Calculated properties

We ran GGA-PBE on rutile ZnF2 (space group P42/mnm) (+3% uniaxial strain along [001]) (remark: without LO-TO splitting) and found that its highest zone-center phonon is 485 cm-1. Measurements on unstrained ZnF2 (rutile, P42/mnm) find a highest zone-centre phonon of 522 cm⁻¹ (B2g Raman).
We ran GGA-PBE on ordered MnS0.5Se0.5 (space group P-6m2, hexagonal) (pressure: 5 GPa) and found that its mean Fermi velocity is 2.376 10⁵ m/s and its largest spin moment on one atom is 2.954 μB.